compound; space group; case; method; remark; result
amorphous gallium zinc oxide with an atomic Ga:Zn ratio of 1:1; -; Ga atom (bonded to 5 O at 1.84 to 2.07 Å), quenched structure 3, no defects; HSE06 on r²SCAN geometries; "such values missed their lab check; a learned potential made the glass"; ⁷¹Ga C_Q 17.2 MHz
beta-Ga2O3; C2/m; C on O's site next to Si on Ga's site, charge 0, at a 3-fold site of O and a 4-fold site of Ga, C1 symmetry, local vibrational mode: the 2nd highest of 4; r2SCAN; may lie within the host's longitudinal optical band; "fractional contribution of the defect's silicon atom to the kinetic energy of the mode 0.29; kinetic energy distribution (KED) fraction for the more strongly contributing of 2 O atoms located 1.67 Å from the defect Si 0.28; fraction of the mode's kinetic energy on an O atom 1.67 Å from the defect's Si (smaller fraction of 2 such atoms) 0.16; normalized kinetic energy distribution (KED) weight in the mode for a neighboring O atom 1.69 Å away from the defect's Si 0.05"
the reaction Ti(CH3)2* → Ti(CH2)(CH3)* + H* on Si/Ti-terminated C54-TiSi2(131) (axes a < b < c); -; -; RPBE//rev-vdW-DF2; the barrier may be too low, as DFT didn't follow the whole path; activation barrier relative to the adsorbed reactant 1.06 eV
amorphous indium gallium oxide with an atomic In:Ga ratio of 2:1; -; In atom (bonded to 6 O at 2.07 to 2.32 Å), quenched structure 7, no defects; r2SCAN; "such values missed their lab check, which had only other elements; a learned potential made the glass"; "¹¹⁵In NQCC (C_Q) 223 MHz; asymmetry parameter of the nuclear quadrupole interaction 0.60"
Si-Si bond oxidation of Si(OH)3-Si(OH)3 (silicon cluster model) by HO2⁻ in aqueous solution; -; 1 M etchant, +3 explicit H2O, multi-step oxidation; B3LYP-D4/C-PCM; this method missed its lab check; ΔG(lower → upper point) at T = 25 °C using the barrier-determining pair from ωB97M-V 38.4 kJ/mol
bare Mo(110); -; "C atom (bonded to H and 2 C, and to Mo of the surface; C-C 1.48 to 1.50 Å, C-surface Mo 2.15 Å) of intact adsorbed Mo(C6H6)2, coverage 0.89 per nm²"; r²SCAN on r²SCAN+rVV10 geometries; partly dissociated, with a bond stretched by over 18%; "Bader atomic charge q(C) in the electronic ground state -0.20 e; QTAIM charge of C in the presence of the core hole, including the hole's charge -1.16 e; Bader electrons gained by the adsorbate upon core-hole creation (overestimates the charge transfer) 0.89"
amorphous indium gallium oxide with an atomic In:Ga ratio of 3:1; -; "O atom (of a hydroxyl; neighbours Ga at 2.00 Å (which has 6 O), In at 2.14 Å (6 O); H at 0.979 Å; 0.98 Å from the defect) at interstitial H (charge +1; as a hydroxyl; nearest metals Ga at 2.5 Å, In at 2.5 Å, Ga at 2.7 Å, In at 2.7 Å and Ga at 3.0 Å)"; r2SCAN; "not checked against measurements; a learned potential made the glass; includes a lasting rearrangement of the glass; without the cell's charged background, about 0.2 eV higher per unit of positive charge; with the core hole its sign may differ"; "O 1s binding energy shift in the initial-state approximation, relative to the O mean in the pristine film 0.68 eV; initial-state chemical shift of the O 1s XPS binding energy from the same atom's defect-free value 0.83 eV"
Mn segregant at the O-terminated Cu(111)/α-Al2O3(0001) coincidence interface; -; solute occupying the most open Cu site, one per 0.72 nm², surface cells matched 13:4, rotated by 13.9°, Al2O3 strained -4.2% and -4.2%; r2SCAN; "not checked against measurements; an idealized interface, with no sites tried inside the Al2O3; a lower, rearranged form isn't counted; the host has moments that may be an artifact"; ΔE_seg (bulk Cu substitutional reference, negative = exothermic segregation) -0.12 eV
amorphous oxide with a metal composition of In:Ga:Zn = 1:2:1; -; "Zn atom (bonded to 4 O; to 3 O without the defect; 3.47 Å from the defect) at an O vacancy holding one H (charge +1; as H on metal; the missing O was bonded to 2 Ga and 1 Zn; nearest metals Ga at 1.7 Å, Zn at 2.2 Å, Ga at 2.9 Å, Ga at 3.0 Å and Zn at 3.3 Å)"; LAK on r²SCAN geometries; "such values missed their lab check; a learned potential made the glass; includes a lasting rearrangement of the glass"; ⁶⁷Zn quadrupole coupling C_Q (eQV_zz/h) 35.7 MHz
bare (001) surface of monoclinic HfO2; -; "surface O atom (bonded to 2 Hf, and to Hf of the adsorbate; 0.1 Å above the adsorbate-free surface's top heavy atom; one of 2 alike) beside intact adsorbed HfCp(NMe2)3, coverage 0.95 × 10¹⁴ cm⁻²"; r²SCAN+rVV10; "the surface is metastable, as it has a lower form; partly dissociated, with a bond stretched by over 18%; a bond of the surface opens"; "minimum bond distance r_min(O–Hf) 2.00 Å; maximum O–Hf bond length 2.21 Å; surface–adsorbate O–Hf bond length 2.20 Å"
earliest intermediate in the cleavage of the Zr-O bond joining Zr(OH)3 to OZr(OH)3 (a ZrO2 cluster model) by aqueous HF2⁻ accompanied by NH4⁺; -; "3 further explicit waters, etchant at 1 mol/L, its parts already together, a path on which the metal first binds the new group; at this point: with the bond whole and a new group other than water on the metal"; B3LYP-D4/C-PCM; -; bond angle between the newly attached and departing groups 103 degrees
hydroxylated anatase TiO2 (001) facet with 4.7 singly coordinated OH groups per nm²; -; "C atom (in C7H20NSi, which has no bond to the surface; bonded to 3 H and C; 2.3 Å above the adsorbate-free surface's top heavy atom) of reacted SiMe3(NEt2) (turned into C7H20NSi (with H from the slab, with no bond to the surface)), coverage 0.78 × 10¹⁴ cm⁻²"; r²SCAN ΔSCF on r²SCAN+rVV10 geometries; "not checked against measurements; the real surface's full reconstruction is left out; other products may be lower"; "core-level C 1s binding-energy shift (relative to C bonded to 3 H and C in gaseous SiMe3(NEt2)) 0.54 eV; initial-state part of the C 1s shift (relative to C bonded to 3 H and C in gaseous SiMe3(NEt2)) 1.52 eV; final-state (screening) part of the C 1s shift (relative to C bonded to 3 H and C in gaseous SiMe3(NEt2)) -0.98 eV"